Simulation summary

a-InGaZnO4 (cooling rate 3 K/ps), O atom (neighbours Ga at 1.83 Å (which has 4 O), In at 2.07 Å (5 O), Zn at 2.31 Å (5 O); 2.54 Å from the defect) at interstitial H (charge -1; as H on metal; nearest metals Zn at 1.6 Å, Zn at 1.8 Å, Ga at 2.8 Å, Ga at 3.0 Å and In at 3.1 Å); HSE06 on r2SCAN geometries (remark: such values missed their lab check; a learned potential made the glass; usually not the lowest form at this charge); quadrupole coupling C_Q of ¹⁷O -4.98 MHz; field-gradient asymmetry η 0.85